Calculated properties

* free-standing (101) slab of tetragonal (P42/nmc) Hf$_{0.5}$Zr$_{0.5}$O$_2$ with 6 cation layers, indexed on a 3.6 × 3.6 × 5.2 Å cell, Hf and Zr in alternate planes, bare, doped with 1 Ce for Hf per 45 Å² cell, dopants in the outermost cation layer: r²SCAN on r²SCAN+rVV10 geometries (remark: not checked against measurements) Ce incorporation energy per Ce (fluorite CeO$_2$ in, monoclinic HfO$_2$ out) -0.829 eV per Ce, vacuum-level step change ΔΔE_vac (doped minus undoped, dopant side minus opposite side) -0.37 eV